* BaCo3(P2O7)2 (space group #14): r2SCAN+U rms displacement along one axis at 298 K (Ba) 0.094 Å, rms displacement along one axis at 298 K (Co) 0.081 Å, rms displacement along one axis at 298 K (P) 0.071 Å, rms displacement along one axis at 298 K (O) 0.091 Å